Simulation summary

r2SCAN-D4//PBE0-D3(BJ) predicts that the gas-phase reaction Y(NH2)3 → Y(NH2)2 + NH2 (remark: not checked against measurements) has a bond-breaking enthalpy at 298 K of 388.9 kJ mol⁻¹. r2SCAN+rVV10 predicts that Hf(NEtMe)4 adsorbed on 4H-SiC(0001), with one OH on each top Si atom (coverage 0.56 per nm², intact) (remark: not checked against measurements; an idealized termination) has an adsorption energy E_ads (negative = exothermic) of -0.77 eV. HSE06 on r2SCAN+rVV10 geometries predicts that cation-anion co-doped bulk AlN in the graphite-like hexagonal phase (sheets held planar, Mg replacing 2.08% of cations and O replacing 2.08% of anions) (stress-free, one quasi-random Al47MgN47O cell) (remark: not checked against measurements) has a ΔE relative to wurtzite of 204.9 meV per formula unit. a collision-limit estimate on ωB97M-V//PBE0-D3(BJ) predicts that the gas-phase reaction TiCl3(OPh) → TiCl3 + OPh (remark: not checked against measurements; unsure, as CCSD(T) disagrees) has a log10 of an upper bound on the high-pressure rate constant in s⁻¹ at 200 °C of -13.9, a log10 of an upper bound on the high-pressure rate constant in s⁻¹ at 300 °C of -8.2 and a log10 of an upper bound on the high-pressure rate constant in s⁻¹ at 400 °C of -4.2.